When RuTa<sub>4</sub>(310) surface (I4/m) is calculated with r²SCAN, the adsorption energy of whole H2O in r2SCAN is -0.86 eV.